Computed values

Calculations on interstitial Pt in alpha-Al2O3 [R-3c] (charge +1, spin 1/2, about C1 symmetry, nucleus: Al with 6 O at 1.84 to 2.01 Å, 4.0 Å from the atom with the most spin) with HSE06 hybrid DFT (remark: the isotropic part lacks core polarization) yield an isotropic hyperfine parameter a for ²⁷Al of 12.5 MHz and an axial part b of the aluminum-27 hyperfine interaction (A∥ = A_iso + 2b) of 1.39 MHz.

With DD-PBE0 on HSE06 geometries, we obtain for the Y–B complex (Y(Al)–B(Al)) in w-AlN (charge +1, spin 1/2, about Cs symmetry, nucleus: Al with 4 N at 1.85 to 1.91 Å, 1.91 Å from the atom with the most spin, mean of 2 alike) (remark: the isotropic part lacks core polarization) an isotropic hyperfine parameter a for ²⁷Al of -25.6 MHz and an axial part b of the aluminum-27 hyperfine interaction (A∥ = A_iso + 2b) of 1.47 MHz.